First-principles data

With DFT (r2SCAN), we obtain for a neutral Ga-on-In antisite (next to 9 In and 2 Sn) in In6GaSn2 (C2/m) (27-atom cell) an electronic density of states near the Fermi level (within about 0.4 eV) of 0.441 states/eV per atom.